Computed values

compound; symmetry; case; method; remark; result
a-SiO2 surface at a coverage of 4.1 OH/nm²; -; band of the C-H stretch of CH bonded to two C and Hf (5 modes per cell) at the reacting site after the step O-H* + (O)2Hf(C5H5)(NMe2)* → (O)3Hf(C5H5)* + HNMe2 (earlier: HfCp(NMe2)3 binds at O-H and loses NMe2 as HNMe2, then the grafted group loses NMe2 as HNMe2 to another O-H), 1.5 nm² cell; DFT (PBEsol); "not checked against measurements; one small patch, and a learned potential made the glass; the product may have lower forms; rough, from few k-points"; in-plane IR intensity per cell (x + y) 8.0 km/mol
β-Ga2O3; C2/m; sulfur incorporated on the oxygen sublattice neighboring zinc incorporated on the gallium sublattice (S_O–Zn_Ga), charge 0, spin 1/2, on the Ga site with 4 O at a mean 1.84 Å and the O site with 3 Ga at a mean 1.91 Å, about Cs symmetry, nucleus: Zn with 3 O at 1.87 to 1.89 Å and 1 S at 2.31 Å, part of the defect, 2.31 Å from the atom with the most spin; r2SCAN on HSE06 geometries; this charge is never the stable one; "⁶⁷Zn quadrupolar coupling constant C_Q 42.9 MHz; Voronoi spin population of the atom 0.027 electrons"
single HF molecule on free-standing monolayer hexagonal BN with a four-atom nanopore centred on a missing N, rimmed by 6 atoms each with one H; -; -; r2SCAN+rVV10; r2SCAN+rVV10 missed its lab check on the few such cases measured; "permeation transition-state energy relative to the gas phase 0.034 eV; adsorption energy E_ads in the physisorbed state (negative when bound) -0.400 eV; diffusion barrier through the sheet, starting from the physisorption site 0.44 eV"
silver substituting for cobalt at the coincidence interface between Si-terminated CoSi2(111) and β-Si3N4(0001); -; one solute atom per 0.49 nm², matched at 4:1 surface cells, rotated by 0°, Si3N4 strained by -1.2% and -1.2%; RPBE; "not checked against measurements; an idealized interface, with no sites tried inside the Si3N4; depends on the coverage, as the cell is narrow"; lowest segregation energy, referenced to a substitutional site in bulk CoSi2 (negative values favour segregation) -0.90 eV
the reaction Mo(N(CH3)2)2* → Mo(N(CH3)2)* + N(CH3)2* on Si-terminated Mo5Si3(110); -; -; optB88-vdW//rev-vdW-DF2; the same calculation in rev-vdW-DF2 missed its lab check; transition-state energy relative to the adsorbed reactant 0.47 eV
initially adsorbate-free Cu(111) slab with O added at an areal density of 6.1 nm⁻²; -; recoil ejection of CuO from the surface, kick along the outward normal to the group CuO as a whole with ligands that it shared with its neighbours, which has 9 Cu-Cu and 2 O-Cu bonds to the surface and whose Cu lies 1.13 Å below the highest atom, 0.66 nm² cell at 0 K, one trajectory after a recoil of 7.654 eV; r2SCAN molecular dynamics; -; "spin magnetic moment within the atom-centered spheres of the CuO at 125.3 fs into the trajectory 0.45 μB; spin magnetic moment within the atom-centered spheres of the CuO at 165.8 fs into the trajectory 0.79 μB"
initially adsorbate-free Al(111) slab with Cl added at an areal density of 4.8 nm⁻²; -; recoil ejection of AlCl from the surface, kick along the outward normal to the group fragment of 1 Al and 1 Cl as a whole with ligands that it shared with its neighbours, which has 9 Al-Al and 1 Cl-Al bonds to the surface and whose Al lies 5.60 Å below the highest atom, 0.83 nm² cell at 0 K; PBEsol on r2SCAN geometries; the same calculation in r2SCAN missed its lab check on differences between elements' cohesive energies; frozen-atom removal energy (to take neutral fragment of 1 Al and 1 Cl far away with every atom frozen) 5.12 eV
the reaction Ni(Me-amd)2* → Ni(CH3NC(CH3)NCH2)(Me-amd)* + H* on Ni/Si-terminated NiSi(111) precovered with 7.8 Ni per nm²; -; 1.54 nm² cell, Me-amd: N,N'-dimethylacetamidinate; harmonic transition-state theory on optB88-vdW//rev-vdW-DF2; "the same calculation in rev-vdW-DF2 missed its lab check on clean surfaces' barriers; the surface itself rearranges; may be too fast, as any rise to the separated fragments isn't counted"; "log10 of the forward rate constant in s⁻¹ at 200 °C 2.3; log10 of the forward rate constant in s⁻¹ at 300 °C 3.8; log10 of the forward rate constant in s⁻¹ at 400 °C 4.9; log10 of the reactive sticking coefficient at 300 °C 0.0"
amorphous phase of In-Ga-Zn-O with 2:3:1 cation stoichiometry; -; "In atom (with a share of the trapped electrons; neighbours O at 2.14, 2.17 and 2.30 Å; nearest metal Zn at 2.74 Å; 1.99 Å from the defect) at an O vacancy with one H 3.0 Å away (charge -1; as H on metal; the missing O was bonded to 2 Ga and 1 Zn; the metals nearest to the vacant site are Zn at 1.8 Å, In at 2.0 Å, In at 2.5 Å, Ga at 3.3 Å and Ga at 3.5 Å)"; DFT (r2SCAN); "such values missed their lab check, which had only other elements; a learned potential made the glass; metals trap two of the electrons, and in HSE06 such forms are almost never as stable as charge +1; includes a lasting rearrangement of the glass"; "¹¹⁵In quadrupolar coupling constant C_Q -370 MHz; EFG tensor asymmetry 0.84"
a-InZnO (In:Zn = 1:1); -; "O atom (of a hydroxyl; neighbours In at 2.26 Å (which has 5 O), In at 2.27 Å (6 O), In at 2.37 Å (6 O); H at 0.978 Å; 0.98 Å from the defect) at interstitial H (charge +1; as a hydroxyl; nearest metals In at 2.6 Å, In at 2.7 Å, In at 2.7 Å, In at 2.8 Å and In at 2.9 Å), 1 eV broadening, energy scale calibrated to ZnO's measured peak"; r2SCAN with a full core hole; "such values missed their lab check; a learned potential made the glass"; "O K-edge onset energy (σ = 0.25 Mb) 533.27 eV; E_centroid (O K-edge XAS, 528–548 eV) 538.90 eV; oxygen K-edge absorption peak energy (1st of 2 peaks) 535.0 eV; O K-edge XAS peak position (peak 2 of 2) 538.5 eV"
reaction Ir(MeCp)(cod)* → Ir(MeCp)* + cod* on Ir(211) precovered with 1.1 (MeCp) per nm²; -; 1.82 nm² cell, cod: 1,5-cyclooctadiene; optB88-vdW//rev-vdW-DF2; "the same calculation in rev-vdW-DF2 missed its lab check on clean surfaces' barriers; an adsorbate's ring lies on the surface, and has nearly left its metal; DFT didn't follow the whole path"; transition-state energy relative to the adsorbed reactant 0.99 eV
Si0.5Ge0.5(100)-(2×1):H, one H per dimer atom, with an Cl areal density of 0.8 nm⁻² replacing H; -; recoil ejection of Cl from the surface, kick along the outward normal to the Cl atom, which has 1 Cl-Si bond to the surface and is outermost, 1.22 nm² cell at 0 K, one trajectory after a recoil of 4.978 eV; r2SCAN molecular dynamics; -; "elevation of Cl relative to its starting height at an elapsed time of 10.2 fs 0.51 Å; elevation of Cl relative to its starting height at an elapsed time of 22.52 fs 1.04 Å; elevation of Cl relative to its starting height at an elapsed time of 35.72 fs 1.51 Å; elevation of Cl relative to its starting height at an elapsed time of 53.32 fs 2.00 Å; elevation of Cl relative to its starting height at an elapsed time of 77.52 fs 2.54 Å"